First-principles data

At the PET-OMat-S (machine-learned potential) level, Sc2LaAl9 in R-3m, No. 166 shows a bulk modulus of 81 GPa.
At the DFT (PBEsol) level, GaB2As2Sb in I-4m2, No. 119 shows a bulk modulus of 98 GPa.
At the MACE-MPA-0 (machine-learned potential) level, Al2In2BiAsSb2 in Fmm2 shows a bulk modulus of 44 GPa.
At the PET-OMAD-S (machine-learned potential) level, NaLi2Ta3O6 in Cm, No. 8 shows a bulk modulus of 152 GPa.
According to SG4, KNaGe2H6 in Pm, No. 6 has a bulk modulus of 13 GPa.
According to MACE-MPA-0 (machine-learned potential), Mn2Fe2PdPt in P2/m (remark: not the ground state) has a bulk modulus of 105 GPa.
According to DFT (PBEsol), GaPTe2 in R-3m, No. 166 has a bulk modulus of 52 GPa.
At the DFT (r2SCAN) level, CoMn8 in I4/mmm, No. 139 (remark: not the ground state; doubtful) shows a bulk modulus of 308 GPa.
According to DFT (PBEsol), Co2Cu2Al in I4/mmm has a bulk modulus of 187 GPa.
At the MACE-MPA-0 (machine-learned potential) level, Ta2NbWC2 in P3m1, No. 156 shows a bulk modulus of 247 GPa.
According to MACE-MPA-0 (machine-learned potential), Si5GeSn4 in R3m, No. 160 has a bulk modulus of 66 GPa.
At the DFT-LDA level, AgBiF4 in P4/mmm shows a bulk modulus of 96 GPa.